hexagonal NaGaSnP<sub>2</sub> (P6<sub>3</sub>mc); HSE06; net magnetization: 0.0 μB/atom
Re2C (P63/mmc); r²SCAN; net magnetization: 0.0 μB/atom
cubic NaBaCdBi (F-43m); r²SCAN+rVV10; net magnetization: 0.0 μB/atom
monoclinic LiNiO<sub>2</sub> (lithium nickel oxide) (C2/m); r²SCAN+U (remark: the magnetic order is undecided); net magnetization: 0.1 μB/atom
tetragonal KGa(CN<sub>2</sub>)<sub>2</sub> (I4/mcm); r²SCAN; net magnetization: 0.0 μB/atom
Mn3RhPd2 (C2/m); r²SCAN (remark: the magnetic order is undecided); net magnetization: 0.0 μB/atom
triclinic (OF<sub>2</sub>)(PF<sub>5</sub>) (P1); r²SCANh; net magnetization: 0.0 μB/atom
monoclinic InTeSe (P2<sub>1</sub>/c); r²SCAN+rVV10; net magnetization: 0.0 μB/atom
Ag5InSn (C2/c); r²SCAN; net magnetization: 0.0 μB/atom
rhombohedral Li<sub>2</sub>HfTaIrPtGa<sub>2</sub> (R3m); HSE06; net magnetization: 0.0 μB/atom
tetragonal TiTaO<sub>4</sub> (I4<sub>1</sub>md); r²SCAN+U; net magnetization: 0.0 μB/atom
tetragonal SrNiC<sub>2</sub> (P4<sub>1</sub>); r²SCAN; net magnetization: 0.0 μB/atom
hexagonal Ni<sub>3</sub>Ge (P6<sub>3</sub>/mmc); r²SCAN; net magnetization: 0.0 μB/atom
trigonal SnSb<sub>2</sub> (P-3m1); r²SCAN+rVV10; net magnetization: 0.0 μB/atom
tetragonal Pt<sub>2</sub>Cu<sub>5</sub>Be<sub>5</sub> (P4/nmm); r²SCAN; net magnetization: 0.0 μB/atom
monoclinic NdHf<sub>3</sub>S<sub>6</sub> (C2/m); r²SCAN+rVV10 (remark: 4f moments left out); net magnetization: 0.0 μB/atom
Ti3Mo4C7 (R-3m); r²SCAN; net magnetization: 0.0 μB/atom
orthorhombic Ni<sub>2</sub>GaAs (Pmc2<sub>1</sub>); r²SCAN; net magnetization: 0.0 μB/atom
KGa2VO6 (I41/a); r²SCAN+U; net magnetization: 0.0 μB/atom
orthorhombic CaIrGa<sub>4</sub> (Pmma); r²SCAN; net magnetization: 0.0 μB/atom
rock-salt scandium antimonide; r²SCAN+rVV10; net magnetization: 0.0 μB/atom
monoclinic Ba<sub>2</sub>Al<sub>3</sub>BS<sub>8</sub> (Pm); r²SCAN; net magnetization: 0.0 μB/atom
monoclinic Mg<sub>4</sub>CrS<sub>5</sub> (Cc); r²SCAN (remark: the magnetic order is undecided); net magnetization: 0.4 μB/atom
cubic LaPd<sub>3</sub>O<sub>4</sub> (Pm-3n); r²SCAN; net magnetization: 0.0 μB/atom
cubic Fe<sub>3</sub>Rh (Fm-3m); revTPSS; net magnetization: 2.3 μB/atom; vs expt.: Fe0.75Rh0.25 (alloy): saturation moment per atom = 2.39 μB (0 K)
cubic ScPt<sub>2</sub>Zn (Fm-3m); r²SCAN; net magnetization: 0.0 μB/atom
Na2As (P-62m); r²SCAN; net magnetization: 0.0 μB/atom
Ca4SnO5 (I4); r²SCAN+rVV10; net magnetization: 0.0 μB/atom
ThRu2P2 (Pnma); r²SCAN; net magnetization: 0.0 μB/atom
BaScO3 (Pm-3m); r²SCAN; net magnetization: 0.2 μB/atom
tetragonal PbBiMnO<sub>4</sub> (P-42<sub>1</sub>c); r²SCAN+U; net magnetization: 0.0 μB/atom
rhombohedral FePtO<sub>3</sub> (R-3); r²SCAN+U (remark: the magnetic order is undecided); net magnetization: 0.8 μB/atom